ligand-exchange pathway from SiH<sub>2</sub>I<sub>2</sub> + Al(CH<sub>3</sub>)<sub>2</sub>Cl to SiHClI<sub>2</sub> + AlH(CH<sub>3</sub>)<sub>2</sub> in the gas phase / ωB97M-V//ωB97X-D3(BJ) / Eckart tunneling factor at the highest transition state (100 °C): 1 / Eckart tunneling factor at the highest transition state (200 °C): 1 / Eckart tunneling factor at the highest transition state (300 °C): 1 / Eckart tunneling factor at the highest transition state (400 °C): 1
bilayer of a-Al<sub>2</sub>O<sub>3</sub> on top of a-In<sub>3</sub>GaZn<sub>2</sub>O<sub>8</sub>, O atom (bonded to 3 Al at 1.77 to 1.87 Å; 2.5 Å from the defect's centre; 2.7 Å into the amorphous Al2O3 from the interface) at an O vacancy (charge 0; 3.3 Å into the amorphous Al2O3 from the interface) in a stack / PBEsol ΔSCF on HSE06 geometries (remark: atoms' shifts narrowly missed their lab check; one small model of the interface) / core-level O 1s binding-energy shift (relative to the same atom without the defect): -0.07 eV / initial-state part of the O 1s shift (relative to the same atom without the defect): 0.35 eV / final-state (screening) part of the O 1s shift (relative to the same atom without the defect): -0.42 eV
H/Ge(111) at a coverage of one H on every top-layer Ge atom, etch step (*Ge)GeCl3 + HCl(g) → *GeH + GeCl4(g) (HCl breaking the last Ge-Ge back bond), simulation cell of 1.25 nm² / r2SCAN+rVV10 / length of the new Ge-H bond in the product: 1.54 Å
SiGe (space group F-43m) doped with 7.3×10²⁰ cm⁻³ Mg occupying 3.12% of the Ge sublattice, ordered alloy, periodic dopants in charge state q = 0, undoped lattice parameters from r2SCAN, w/o SOC / HSE06 on r2SCAN geometries (remark: not checked against measurements; its carriers are neither clearly free nor bound; the valence band edge is ill-defined) / calculated mean energy of the minority-spin impurity band in the gap (above the valence band edge): 0.38 eV / calculated bottom of the minority-spin impurity band in the gap (above the valence band edge): 0.23 eV / calculated top of the minority-spin impurity band in the gap (above the valence band edge): 0.56 eV / filling of the minority-spin impurity band in the gap: 0.0 % / share on Mg of the minority-spin impurity band in the gap: 5 % / share on Mg's neighbors of the minority-spin impurity band in the gap: 30 %
amorphous 1:4:1 indium-gallium-zinc oxide, O atom (bonded to 2 Ga and 1 Zn; 2.99 Å from the defect) at an O vacancy holding one H (charge -1; as H on metal; the missing O was bonded to 1 In, 2 Ga and 1 Zn; nearest metals Ga at 1.7 Å, Zn at 2.1 Å, In at 2.3 Å, Ga at 2.6 Å and Ga at 3.4 Å) / r2SCAN (remark: not checked against measurements; a learned potential made the glass; metals trap two of the electrons, and in HSE06 such forms are almost never as stable as charge +1; includes a lasting rearrangement of the glass; without the cell's charged background, about 0.2 eV higher per unit of positive charge; with the core hole its sign may differ) / initial-state O 1s binding-energy shift (relative to its element's mean in the defect-free film): -0.24 eV / initial-state O 1s binding-energy shift (relative to the same atom without the defect): 0.01 eV
palladium adatom on copper (110) / transition-state theory on RPBE with r2SCAN+rVV10's prefactor (remark: the same calculation in r2SCAN+rVV10 missed its lab check on barriers) / rate per path of hopping in the second easiest direction (25 °C): 8.2e-11 s⁻¹ / rate per path of hopping in the second easiest direction (100 °C): 2.8e-06 s⁻¹ / rate per path of hopping in the second easiest direction (250 °C): 0.40 s⁻¹ / rate per path of hopping in the second easiest direction (400 °C): 300 s⁻¹
elementary step HI* → H* + I* on F/Rh(111) (F precoverage 11.9 nm⁻²), in-plane cell area 1.01 nm² / optB88-vdW//rev-vdW-DF2 (remark: the same calculation in rev-vdW-DF2 missed its lab check on clean surfaces' barriers; any barrier to entering the layer is left out; no saddle, as the path falls straight to the products) / energy of the proposed path's top relative to the gas-phase reactant: -0.46 eV
HfZrO4 [Pc], C on O's site next to Sc on Hf's site, polar orthorhombic phase, Hf and Zr in alternate (001) planes, charge +1, on the O site with 2 Hf at 2.04 to 2.13 Å and 1 Zr at 2.17 Å, atom: O with 1 C at 1.44 Å, 1 Sc at 2.14 Å and 2 Zr at 2.15 to 2.49 Å, 1.4 Å from the defect / HSE06 ΔSCF on r2SCAN geometries (remark: such values missed their lab check; the ground state's spin is unsure) / core-level O 1s binding-energy shift (relative to the same site in the perfect crystal): 1.73 eV / core-level O 1s binding-energy shift (relative to the mean over O's sites in the perfect crystal): 1.49 eV